Calculated properties

Formula, Symmetry, Case, expt., Method, Remark, Result
orthorhombic Ni5Fe (010) surface, "Cmmm, orthorhombic", 15.6 Å thick, -, r²SCAN, -, magnetic moment per atom 1.08 μB/atom
B2PSb, R3m, "(11-20) surface, 6.9 Å film", -, PBEsol, -, calculated energy gap 0.27 eV
tetragonal Bi2MgSrCs2, "P-4m2, tetragonal", "neutral Cs_Sr, simulation box of 24 atoms", -, r²SCAN, -, average outward displacement of the defect's nearest neighbors 0.212 Å; maximum host-atom displacement Δr_max 0.215 Å
rhombohedral Cr2MnGeS6, "R3, rhombohedral", "neutral H_i, simulation box of 30 atoms", -, PBEsol+DMFT, -, long-time d-shell moment in the paramagnet (maximum over sites) 4.615 Bohr magnetons; largest instantaneous d-electron local moment 4.659 Bohr magnetons
tetragonal In4Ir4Ba3, "I-42m, tetragonal", "neutral Va_Ir, simulation box of 33 atoms", -, PBEsol, -, D(E) averaged from about 0.4 eV below to about 0.4 eV above EF 0.666 states/eV per atom
tetragonal CrNa2O4 (100) surface, "I-42m, tetragonal", 13.8 Å thick, -, PBEsol, -, conduction band minimum below the vacuum level 3.99 eV
monoclinic Sn2GaNb5 (100) surface, "C2/c, monoclinic", 10.6 Å thick, -, rev-vdW-DF2, doubtful: it includes the strain energy of another functional's geometry, surface energy γ 1.98 J m⁻²
FePd2Au, P4/mmm, "(110) surface, 3.9 Å film", -, HSE12s, doubtful: it includes the strain energy of another functional's geometry, surface energy γ 1.31 J m⁻²
hexagonal Zr5Ge3, "P63/mcm, hexagonal", "Ta_Zr (15-fold site), 1 of 20 replaced", -, BEEF-vdW, doubtful: it includes the strain energy of another functional's geometry, substitution energy E_sub 1.30 eV
hexagonal CuSc3Mg3Ge2 (10-10) surface, "P-62m, hexagonal", 18.1 Å thick, -, r²SCAN, -, D(E) averaged from about 0.2 eV below to about 0.2 eV above EF 0.418 states/eV per atom
AlSiO3, P-31m, "(10-10) surface, 8.2 Å film", -, r²SCAN, -, ionization potential 6.11 eV
Mg2Ge, P4/nmm, "Pb substituting for Mg (12-fold site), 1 in 16", -, r²SCAN+SOC, -, substitution energy E_sub 1.45 eV
PbSn4SeTe4, I4/mmm, "(100) surface, 4.4 Å film", -, r²SCAN, -, surface energy γ 0.18 J m⁻²
MgPt2Zn2Ga2, R-3m, "(11-20) surface, 10.8 Å film", -, PBEsol, -, calculated energy gap 0.00 eV
trigonal Ga2CuNi3Zr2, "P3m1, trigonal", "Pb_Ga (next to 3 Cu and 3 Ni), 1 of 8 replaced", -, HSE06, doubtful: it includes the strain energy of another functional's geometry, substitution energy E_sub 1.27 eV
Cs2CrF6, -, "(110) film, about 13 Å thick, with Br for the outermost F", -, r²SCAN, -, D(E) averaged from about 0.2 eV below to about 0.2 eV above EF 0.369 states/eV per atom; electron spin polarization in an energy window around EF 83.12 %; largest atomic spin magnetic moment 2.218 Bohr magnetons
α″-Fe8N, -, -, "saturation moment per atom 2.49 μB (α″, at unit-cell volume 205.8 A3)", OFR2, -, magnetic moment per atom 2.11 μB/atom
orthorhombic GaAg2Ca (100) surface, "Pnma, orthorhombic", 11.6 Å thick, -, r²SCAN+rVV10, doubtful: it includes the strain energy of another functional's geometry, surface energy γ 1.11 J m⁻²
thortveitite-type Sc2Ge2O7, C2/m, "Li substituting for Ge, 12.5% Li", -, HSE06, -, calculated largest eigenvalue gap in the neighborhood of the Fermi level 3.243 eV; calculated HOMO-LUMO gap 2.498 eV; net spin magnetization integrated over the cell 3 Bohr magnetons; largest atomic spin magnetic moment 0.822 Bohr magnetons
triclinic HgMnC4N4S4, "P1, triclinic", -, -, r²SCAN+rVV10, -, largest atomic spin magnetic moment 4.121 Bohr magnetons
rhombohedral RuPdF6, "R-3, rhombohedral", "Fe_Ru, 1 of 4 replaced", -, LDA, -, D(E) averaged from about 0.4 eV below to about 0.4 eV above EF 0.634 states/eV per atom; electron spin polarization in an energy window around EF -24.80 %; net spin magnetization integrated over the cell 5.083 Bohr magnetons; largest atomic spin magnetic moment 3.723 Bohr magnetons
tetragonal CoRhRu (110) surface, "I4mm, tetragonal", 9.3 Å thick, -, PBEsol, doubtful, WF 5.06 eV
monoclinic CdCu2SiS2Te2, "C2, monoclinic", "As_Te, 1 of 8 replaced", -, r²SCAN, -, calculated largest eigenvalue gap in the neighborhood of the Fermi level 1.034 eV; calculated HOMO-LUMO gap 0.000 eV
rhombohedral V3C2, "R-3c, rhombohedral", -, -, HSE06, -, D(E) averaged from about 0.4 eV below to about 0.4 eV above EF 0.423 states/eV per atom